Simulation summary

Tm3FeSi3 [C2/m], neutral Si vacancy, site 4i at 0.39 0 0.92, Si-rich
functional: r²SCAN
formation energy: 2.69 eV

alpha-cristobalite SiO2 [P41212], neutral O vacancy, O-rich
functional: r²SCAN
formation energy: 5.49 eV

HfS3 [P21/m], neutral V_Hf, Hf-rich growth conditions
functional: r2SCAN+rVV10
formation energy: 7.85 eV

Nb2(PO4)3 [C2/c], neutral V_P, 8f site at (0.14, 0.11, 0.74), P-rich conditions
functional: r²SCAN
formation energy: 1.80 eV

V2CAs MAX phase, neutral Vac_C, C-rich growth conditions
functional: r²SCAN
formation energy: 1.94 eV

CdZnSi2As4 [I-4], neutral V_Cd, Cd-rich growth conditions
functional: r²SCAN
formation energy: 2.47 eV

Heusler Co2HfSn [Fm-3m], neutral Co vacancy, Co-rich
functional: r²SCAN
formation energy: 0.80 eV

ullmannite-type PdSbSe, neutral V_Se, Se-rich growth conditions
functional: r²SCAN
formation energy: 1.66 eV

Ti3TaN4 [Pm-3m], neutral N vacancy, site 3d at 0.5 0 0, N-rich
functional: r²SCAN
formation energy: 2.65 eV

CrB-type SrSi [Cmcm], neutral V_Si, Si-rich growth conditions
functional: r²SCAN
formation energy: 1.83 eV

Ca3Zn3Te2O12 garnet, neutral V_Te, Te-rich growth conditions
functional: r²SCAN
formation energy: 12.16 eV

wurtzite-stannite Ag2ZnGeS4, neutral V_Zn, Zn-rich growth conditions
functional: r²SCAN
formation energy: 3.07 eV

ZnNiCr4S8 [F-43m], neutral V_Ni, Ni-rich growth conditions
functional: r²SCAN
formation energy: 1.74 eV

Nb3S4 [P63/m], neutral S vacancy, site 2c at 1/3 2/3 0.25, S-rich
functional: r²SCAN
formation energy: 3.55 eV

n = 3 Ruddlesden-Popper Ca4Ti3O10, neutral V_Ti, Wyckoff 8c, x = 0.0, y = 0.01, z = 0.86, titanium-rich
functional: r²SCAN
formation energy: 14.00 eV

Ge4TeSe3 [R3m], neutral Ge vacancy, site 3a at 0 0 0, Ge-rich
functional: r2SCAN+rVV10
formation energy: -0.24 eV